SevenNet-0 (machine-learned potential) gives Zr3Rh2Cu in P4/mmm an elastic constant C11 of 133.2 GPa, an elastic constant C12 of 139.7 GPa, an elastic constant C13 of 124.7 GPa, an elastic constant C33 of 134.2 GPa and an elastic constant C44 of 26.70 GPa.